Calculated properties

Compound & Space group & Case & Method & Remark & Result \\
\hline
TaAl$_3$ & I4/mmm & anti-site disordering, D022 structure, long-range order parameter 0.00, where 1 is ordered and 0 random & PBEsol & a cell changed shape, which a film might not allow & minimum interatomic distance r$_{min}$ for Ta-Ta pairs 2.70 Å; closest Ta···Al contact 2.69 Å; minimum interatomic distance r$_{min}$ for Al-Al pairs 2.68 Å \\
1T-HfS2 & P-3m1 & Ta on Hf's site & DD-RSH-CAM & this method missed its lab check & maximum stable charge state, q$_{max}$ 1 e; lowest charge state that is stable -1 e \\
wurtzite BeO & - & point defect S$_\text{O}$, neutral, averaged over directions & r2SCAN + T-matrix and Boltzmann transport & this method missed its lab check & concentration of defects at which the phonon thermal conductivity at 300 K falls by 10% 1.3e+19 cm⁻³; concentration of defects at which the phonon thermal conductivity at 300 K falls by 50% 1.7e+20 cm⁻³ \\
clean Ru(0001) surface & - & reaction Ru(EtCp)(NC4H4) → C11H12NRu* + H* (by C-H scission; Ru(EtCp)(NC4H4) = (ethylcyclopentadienyl)(pyrrolyl)ruthenium) at a full inhibitor layer of acetic acid (bound by AcOH → C2H3O2* + ½ H2; 7.6 per nm²), 1.57 nm² cell, gas at 10 Pa & transition-state theory on optB88-vdW//r2SCAN+rVV10 & not checked against measurements; an inhibitor lifts off the surface, over an unknown barrier; from a constrained structure, not a true saddle; includes a rearrangement of the surface; the final products' energy is unknown; the inhibitors move aside, over an unknown barrier; with estimated vibrations & log10 of the net turnover frequency in s⁻¹ at 150 °C, neglecting competing reactions -62.7; log10 of the net turnover frequency in s⁻¹ at 250 °C, neglecting competing reactions -51.0; log10 of the net turnover frequency in s⁻¹ at 350 °C, neglecting competing reactions -43.0 \\
gas-phase protolysis Ni(CH2CHCH2)Cp + HCOOH → Ni(HCOO)Cp + CH3CHCH2 & - & - & ωB97X-D3(BJ) & - & ΔS$_r$(T = 298 K, P = 1 bar) 42.2 J/(mol K); ΔZPVE from reactants to products -5.0 kJ mol⁻¹ \\
Nb–Sn pair (neutral atoms, isolated) & - & lowest electronic state found, relative to the separate atoms & scalar-relativistic PBE0 & not checked against measurements & V(r = 0.8 Å) 592.5 eV; V(r = 0.9 Å) 365.1 eV; V(r = 1 Å) 235.0 eV; V(r = 1.1 Å) 155.7 eV; V(r = 1.2 Å) 104.4 eV; V(r = 1.3 Å) 70.32 eV \\
CsCl-type HgLu & Pm-3m & r2SCAN structure & LAK + Boltzmann transport with a constant relaxation time & the same calculation in r2SCAN missed its lab check on Hall coefficients for a constant mean free path & ordinary Hall coefficient for ω$_{cτ}$ ≪ 1 at 295 K (R$_H$ < 0 for electrons) 0.288 ×10⁻¹⁰ m³/C \\
Li–Y pair (neutral atoms, isolated) & - & lowest electronic state found, relative to the separate atoms & scalar-relativistic MP2 & not checked against measurements; less sure, as one determinant describes the pair poorly & V(r = 1.3 Å) 10.52 eV; V(r = 1.4 Å) 7.376 eV; V(r = 1.5 Å) 5.296 eV; V(r = 1.6 Å) 3.899 eV \\
reaction SiHBr2* → SiBr2* + H* on Si-terminated ZrSi2(021) (axes c < a < b) & - & - & harmonic transition-state theory on RPBE//rev-vdW-DF2 & - & 200 °C forward rate constant, log10(k/s⁻¹) 9.0; 300 °C forward rate constant, log10(k/s⁻¹) 9.7; 400 °C forward rate constant, log10(k/s⁻¹) 10.2; log10 of the site-normalized backward rate constant in s⁻¹ at unit coverages, 300 °C 5.7 \\
fluorinated silica glass (SiOF) at 7 at.% F (simulated as Si$_{36}$F$_8$O$_{68}$) & - & reaction Si-O + NH3 → Si-NH2 + H-O of one molecule with one Si-O bond, at one 1.63 Å bond picked for a low transition state and for a low product, with the attacked Si bonded to 4 O, and the leaving O to 2 Si at an angle of 123° to the bond & r2SCAN+rVV10 & the glass is a bond-switching model & theoretical E$_{LUMO}$ − E$_{HOMO}$ at Γ for the starting cell without the molecule 6.39 eV; theoretical Γ-point band gap of the supercell in the pre-reaction complex 5.91 eV; theoretical transition-state band gap at Γ 5.22 eV; theoretical zone-center band gap of the reacted supercell 5.64 eV \\
wurtzite ZnO & P63mc & vacancy of O next to a vacancy of O, net spin 1 μB at charge +1 and 0 μB at charge 0 & DD-r2SCAN + one-dimensional multiphonon theory with HSE06 coupling & one charge is never the lowest (negative U); the pair isn't bound at some charges; from an extrapolated curve; near or past the s-wave limit, so it only shows fast capture; such values missed their lab check badly, and real capture can be far faster & direct multiphonon electron capture cross-section at 300 K, charge state +1 5.8e-13 cm² \\
amorphous mixed oxide of indium, gallium and zinc in the atomic proportions 2:2:1 & - & In atom (bonded to 6 O; 3.88 Å from the defect) at interstitial H (charge -1; as H on metal; nearest metals Ga at 1.5 Å, Ga at 2.5 Å, In at 2.6 Å, In at 3.0 Å and In at 3.1 Å) & LAK on r2SCAN geometries & such values missed their lab check, which had only other elements; a learned potential made the glass; usually not the lowest form at this charge; includes a lasting rearrangement of the glass & C_Q(¹¹⁵In) 197 MHz \\
gaseous RuBr(CO)2⁺ & - & singlet, cation of: bromodicarbonylruthenium & ωB97X-D3(BJ) & - & Hirshfeld charge on Ru 0.65 e; Hirshfeld charge on Br 0.02 e; Hirshfeld group charge per coordinated carbonyl 0.17 e \\
2H-WSe$_2$ & - & H$_\text{i}$-N$_\text{Se}$, 2H polytype, at the measured lattice, charge 0, atom: N with 1 H at 1.02 Å and 3 W at 2.10 Å, part of the defect & HSE06 ΔSCF on r2SCAN geometries & such values missed their lab check & N 1s core-level binding energy shift relative to substitutional N on the Se site in charge state -1 1.89 eV \\
bare C54-TiSi2(001) & - & surface Si atom (bonded to 2 Si and 5 Ti; 2.2 Å below the surface's top heavy atom; one of 16 alike) & PBEsol ΔSCF on r2SCAN+rVV10 geometries & its lab check passed, but had no case like this; the thin slab distorts; the surface is metastable, as it has a lower form & Si 2p3/2 binding energy (referenced to the Fermi level, calibrated to one measured line) 99.29 eV; Si 2p3/2 chemical shift referenced to the substrate's own Si 2p3/2 line 0.13 eV \\
reaction Rh(C2H4)2(acac)* → Rh(CH3C(O)CHC(CH2)O)(C2H4)2* + H* on Rh(111) precovered with 23.5 B per nm² & - & 1.57 nm² cell, acac: acetylacetonate & r2SCAN+rVV10//rev-vdW-DF2 & the same calculation in rev-vdW-DF2 missed its lab check on clean surfaces' barriers; the layer has a lower arrangement that the search missed; the search may have missed a lower arrangement of the layer; the slab's lower magnetic state isn't used & TS energy vs. gas-phase reactant -0.83 eV \\